Simulation summary

amorphous In-Zn oxide (In:Zn = 1:2), Zn atom (neighbours O at 1.89, 1.96, 1.99 and 2.00 Å; nearest metal Zn at 2.92 Å; 2.22 Å from the defect) at an O vacancy (charge +2; the missing O was bonded to 2 In and 2 Zn; nearest metals Zn at 2.2 Å, In at 2.5 Å, In at 2.6 Å, Zn at 2.7 Å and Zn at 3.1 Å) by LAK on r²SCAN geometries (remark: such values missed their lab check; a learned potential made the glass) -> quadrupole coupling C_Q of ⁶⁷Zn 22.8 MHz, field-gradient asymmetry η 0.56
amorphous Ga-Zn oxide (Ga:Zn = 1:2), Zn atom (bonded to 4 O; 3.68 Å from the defect) at an O vacancy (charge +2; the missing O was bonded to 1 Ga and 3 Zn; nearest metals Ga at 2.1 Å, Zn at 2.3 Å, Zn at 2.4 Å, Zn at 2.5 Å and Zn at 3.2 Å) by DFT (r2SCAN) (remark: such values missed their lab check; a learned potential made the glass) -> quadrupole coupling C_Q of ⁶⁷Zn 20.0 MHz, field-gradient asymmetry η 0.83
a-GaZnO (Ga:Zn = 1:5), Zn atom (bonded to 4 O; 3.44 Å from the defect) at an O vacancy (charge +2; the missing O was bonded to 4 Zn; nearest metals Zn at 2.3 Å, Zn at 2.4 Å, Zn at 2.6 Å, Zn at 3.3 Å and Zn at 3.4 Å) by LAK on r²SCAN geometries (remark: such values missed their lab check; a learned potential made the glass; the sign means little, as η is near 1) -> quadrupole coupling C_Q of ⁶⁷Zn -29.6 MHz
a-InZnO (In:Zn = 1:5), Zn atom (bonded to 4 O; 3.56 Å from the defect) at an O vacancy holding one H (charge +1; as H on metal; the missing O was bonded to 4 Zn; nearest metals Zn at 1.9 Å, Zn at 2.0 Å, Zn at 2.2 Å, Zn at 2.3 Å and Zn at 2.7 Å) by HSE06 on r²SCAN geometries (remark: such values missed their lab check; a learned potential made the glass) -> quadrupole coupling C_Q of ⁶⁷Zn 17.3 MHz
amorphous InGaZnO4, Zn atom (bonded to 4 O; to 5 O without the defect; 2.36 Å from the defect) at an O vacancy (charge +2; the missing O was bonded to 1 In and 2 Zn; nearest metals Zn at 2.0 Å, In at 2.2 Å, Zn at 2.4 Å, Ga at 2.7 Å and Ga at 2.7 Å) by HSE06 on r²SCAN geometries (remark: such values missed their lab check; a learned potential made the glass) -> quadrupole coupling C_Q of ⁶⁷Zn -14.1 MHz
a-GaZnO (Ga:Zn = 1:1), Zn atom (bonded to 4 O; 1.84 Å from the defect) at an O vacancy (charge +2; the missing O was bonded to 4 Zn; nearest metals Zn at 1.8 Å, Zn at 2.1 Å, Zn at 2.4 Å, Zn at 2.5 Å and Ga at 3.0 Å) by HSE06 on r²SCAN geometries (remark: such values missed their lab check; a learned potential made the glass) -> quadrupole coupling C_Q of ⁶⁷Zn 24.5 MHz
a-InZnO (In:Zn = 1:3), Zn atom (bonded to 4 O; 2.41 Å from the defect) at interstitial H (charge +1; as a hydroxyl; nearest metals Zn at 2.3 Å, Zn at 2.4 Å, In at 2.7 Å, Zn at 2.9 Å and Zn at 3.2 Å) by DFT (r2SCAN) (remark: such values missed their lab check; a learned potential made the glass; includes a lasting rearrangement of the glass) -> quadrupole coupling C_Q of ⁶⁷Zn 26.3 MHz, field-gradient asymmetry η 0.57